Calculated properties

hybrid DFT (HSE06) predicts that YAgSn$_{2}$S$_{4}$ (space group P2/m, monoclinic) has a calculated band gap of 1.13 eV.
r2SCAN+rVV10 predicts that Ce2NiBi4 (space group P-4m2) has a states at Fermi level with spin-orbit coupling of 0.53 per eV per atom.
r2SCAN+rVV10 predicts that C$_{14}$H$_{11}$IN$_{2}$S (space group P$\bar{1}$, triclinic) has an electron mass (at 19° from the normal to the ab plane) of 1.8 m_e, an electron mass (at 7° from a) of 3.1 m_e and an electron mass (at 22° from b) of 13 m_e.
r2SCAN shifted to the HSE06 gap predicts that InBO$_{2}$ (space group P4$_{1}$, tetragonal) has a refractive index at 589 nm (across c) of 2.42 and a refractive index at 589 nm (along c) of 3.03.
DFT (r2SCAN) gives MgNi2Sn (space group P63/mmc) a states at Fermi level with spin-orbit coupling of 0.46 per eV per atom.
DFT (r2SCAN) predicts that CsCl-type LuCd (space group Pm$\bar{3}$m, cubic) has a volume of 24.2 Å³ per atom.
r2SCAN shifted to the HSE06 gap predicts that Zn$_{2}$InRuO$_{6}$ (space group C2/c, monoclinic) has a calculated onset above band gap of 0.05 eV, an onset of direct absorption at 10 per μm of 2.85 eV, a direct absorption at 589 nm of 0.00 per μm and an efficiency of an ideal solar cell 0.5 μm thick by direct absorption of 13.1 %.
DFT (r2SCAN) gives Ta$_{4}$SnC$_{2}$As (space group P$\bar{6}$m2, hexagonal) a states at Fermi level with spin-orbit coupling of 0.34 per eV per atom.
hybrid DFT (HSE06) gives KBiO$_{2}$ (space group C2/c, monoclinic) a calculated band gap of 2.72 eV.
DFT (r2SCAN) predicts that the 193Ir Mössbauer spectrum of V2NiIr9 (space group P4/mmm) has a mean isomer shift against Ir metal of 0.62 mm/s.
DFT (r2SCAN) gives Ti$_{6}$Ni$_{5}$Pt (space group P$\bar{1}$, triclinic) a mean Bader basin volume (Ti) of 10.2 Å³, a mean Bader basin volume (Ni) of 16.3 Å³ and a mean Bader basin volume (Pt) of 22.8 Å³.
DFT (r2SCAN) gives La8PdSn2 (space group C2/m) a mean Bader basin volume (La) of 30.4 Å³, a mean Bader basin volume (Pd) of 34.0 Å³ and a mean Bader basin volume (Sn) of 41.1 Å³.
DFT (r2SCAN) gives YMg$_{2}$Ge$_{2}$ (space group I4/mmm, tetragonal) (remark: metallic, and in good metals electrons carry most of the heat) a bulk over shear modulus of 2.70, a longitudinal sound speed of 4.74 km/s, a transverse sound speed of 2.36 km/s, a mean sound speed of 2.65 km/s, a Debye temperature of 286 K and a minimum lattice thermal conductivity of 0.69 W/(m K).
DFT (r2SCAN) gives ZrMnSi$_{2}$ (space group Immm, orthorhombic) a mean Bader basin volume (Zr) of 13.6 Å³, a mean Bader basin volume (Mn) of 11.9 Å³ and a mean Bader basin volume (Si) of 16.9 Å³.
DFT (r2SCAN) predicts that V4NiGa (space group Cmmm) has an absorption of a small sphere in water (400 to 700 nm) of 12 μm²/μm³ and an absorption of a small sphere in water (700 to 1350 nm) of 4.2 μm²/μm³.
r2SCAN+rVV10 predicts that CmSb$_{3}$S$_{6}$ (space group P2$_{1}$/m, monoclinic) has a calculated band gap of 1.08 eV.